* monoclinic Rb$_{3}$KAg$_{2}$P$_{2}$ in Pm, monoclinic: r2SCAN+rVV10 minimum Ag–P interatomic distance 2.44 Å, minimum K–P interatomic distance 3.39 Å, minimum Rb–P interatomic distance 3.42 Å, minimum Rb–K interatomic distance 3.44 Å, Rb–Rb nearest-neighbor distance 3.46 Å
* PuAgBr$_{4}$ in C2/m, No. 12: r2SCAN+rVV10 Br 4p-band center vs. VBM (occupied states) -2.92 eV
* CoCdPbO$_{4}$ in Imma, No. 74: r2SCAN+U antiferromagnetic-to-paramagnetic transition temperature 9.8 K, MFA critical temperature T$_{c}$ 17 K, T$_{CW}$ -38 K, total magnon bandwidth W$_{mag}$ 4.2 meV, spin-wave velocity along the fastest direction 2.4 km/s, minimum magnon velocity v$_{min}$ 0.83 km/s
* AlAu$_{3}$Cu$_{4}$ in Immm, No. 71: DFT (r2SCAN) optical dielectric constant (real part, 633 nm) -13, imaginary relative permittivity (2nk) at 633 nm 6.6
* Ca2AuIn8 in P4/mmm: DFT (r2SCAN) optical dielectric constant (real part, 633 nm) -22, imaginary relative permittivity (2nk) at 633 nm 20
* Al$_{5}$Zn$_{7}$Sr in Imm2, No. 44: DFT (r2SCAN) L* (CIELAB colour) 90, CIE 1976 a* coordinate 1, b* (CIELAB color) 0.00, chroma C* 1
* Sc2Cl3 in C2/m: r2SCAN+rVV10 shifted to the HSE06 gap refractive index approximately perpendicular to (001) at a wavelength of 589 nm 1.50, refractive index at 589 nm for light polarized along b 1.91, refractive index at 589 nm in a direction 6° from the a axis 1.84
* Sn$_{4}$Pd$_{2}$Mg$_{5}$ in Pbam, No. 55: DFT (r2SCAN) bare plasma frequency ω$_{pl}$ 5.43 eV, Fermi velocity v$_{F}$ (rms) 8.71 ×10⁵ m/s, product of resistivity and mean free path 15.8 ×10⁻¹⁶ Ω m², smallest intraband plasma frequency 3.76 eV, Drude plasma energy (maximum over directions) 7.42 eV, resistivity scaling figure of merit ρλ for the best axis 9.39 ×10⁻¹⁶ Ω m²